First-principles data

rhombohedral NaO₃Pa (#167) | r²SCAN+rVV10 | crystal density 6.85 g cm⁻³ | energy relative to the most stable decomposition products 34 meV/atom | E_coh 6.63 eV/atom